DFT results

- α-cristobalite SiO2(101) slab terminated by 4.9 single Si–OH groups per nm² of surface, etch step (*CH2)(*O)2SiF + HCl(g) → (*CH2)(*O)SiClF + *OH (HCl breaking the Si-O back bond; CH2 in place of one of the site's O neighbours), 1.63 nm² cell: RPBE//r2SCAN+rVV10 (remark: not checked against measurements) energy change on adsorption of the intact reactant (negative if bound) -0.09 eV, relative energy of the product (separated reactants = 0) 1.17 eV, relative energy of the product at the best site found (separated reactants as zero) 0.56 eV
- otherwise chlorine-terminated Si(001) 2x1 surface, reaction SiH2Cl2(g) → SiHCl2* + H* (dissociative adsorption) at the two atoms of one dimer (bare Si and bare Si), 2.36 nm² cell: HSE06-D3(BJ)//r2SCAN+rVV10 with a CCSD(T) cluster correction (remark: not checked against measurements) energy of adsorption before reaction, with negative values for bound states -0.67 eV, product energy referenced to the separated reactants -2.32 eV